baddeleyite titanium(IV) oxide, carbon on the oxygen site (C_O), Wyckoff position 4e at (0.05, 0.74, 0.54)
functional: DD-RSH-CAM
transition level above valence band (0/-2): 2.98 eV
transition level below conduction band (0/-2): 1.48 eV